First-principles data

formula  space group  case  method  remark  result
(100) tetragonal LaCuZnGa2 surface  No. 119  8.5 Å film  HSE06  doubtful: it includes the strain energy of another functional's geometry  specific surface energy 1.32 J/m²
Sc2NiAl8  P4/mmm  neutral Ni-on-Al antisite (site 3 of 3), 44-atom cell, from the pure elements  PET-OMat-S (machine-learned potential)  -  E_form -0.11 eV
(11-20) hexagonal V4InAlC2 surface  No. 187  7.3 Å film  r2SCAN+D3(BJ)-ATM  -  specific surface energy 2.88 J/m²
(11-20) rhombohedral ZnHfN2 surface  No. 166  5.0 Å film  PBEsol  -  E_vac − E_VBM 4.01 eV